Within HSE06-D3(BJ)//r2SCAN+rVV10 with a ωB97M-V cluster correction, the reaction (O)2SiHCl* + H2O → (O)2SiH(OH)* + HCl (co-reactant's ligand exchange; following O-H* + SiHCl3 → O-SiHCl2* + HCl and then O-H* + O-SiHCl2* → (O)2SiHCl* + HCl; the grafted Si is bonded to two O of the surface) on amorphous SiO<sub>2</sub> with a surface OH density of 4.1 nm⁻² (cell area 1.45 nm²) (remark: not checked against measurements; one patch of a glass that a learned potential made) is found to have an E<sub>ads</sub> before reaction (negative = bound) of -0.54 eV, a reaction energy from separated reactants to separated products of -0.15 eV, a relative energy of the adsorbed product state before desorption (separated reactants = 0) of -0.46 eV and an energy change on desorption of the product molecule (adsorbed → gas) of 0.30 eV.
Within r2SCAN+rVV10, the etch step Cl2(g) → Cl (on a further Ge) + Cl (on the site's own Ge and its neighbour Ge), with the surface's Ge-Ge and Ge-Ge (the named bond) parted (the first reaction of Cl2 near the Ge-Ge chain bond of (*Ge)(*GeH)2GeCl) on Ge(110) surface with each topmost Ge atom bonded to one H atom (cell area 1.36 nm²) (remark: not checked against measurements) is found to have an E<sub>ads</sub> of the reactant (negative if bound) of -0.28 eV and an energy of reaction (infinitely separated reactants to product) of -0.74 eV.
The etch step Cl2(g) → Cl (on a further Si) + Cl (on a further Si), with the surface's Si-Si and Si-Si parted, and Si-H formed (the first reaction of Cl2 near the Si-Si back bond of (*Si)SiCl3; once the site has reacted with 2 HCl) on H-terminated Si(111) with one H per top-layer Si atom (1.15 nm² supercell) was studied in r2SCAN+rVV10 (remark: not checked against measurements), where its reactant adsorption energy before reaction (negative means binding) equals -0.25 eV and its product energy with respect to the separated reactants equals -0.84 eV.
Within ωB97M-V//r2SCAN+rVV10, the reaction N-H* + Ni(iPr-amd)2 → N-Ni(iPr-amd)* + HiPr-amd (first ligand exchange; iPr-amd = N,N'-diisopropylacetamidinato) on β-Si<sub>3</sub>N<sub>4</sub>(0001) substrate with reactive-site densities of 6.0 NH<sub>2</sub>/nm² and 6.0 NH/nm² (1.50 nm² supercell) (remark: not checked against measurements) is found to have a reactant adsorption energy (negative if bound) of -1.06 eV, a reaction energy from separated reactants to separated products of 0.73 eV, an energy change from the separated reactants to the separated products, at the energetically preferred site found of -0.05 eV, an energy change from separated reactants to products still adsorbed on the surface of -0.70 eV and an energy needed to release the adsorbed product into the gas phase of 1.44 eV.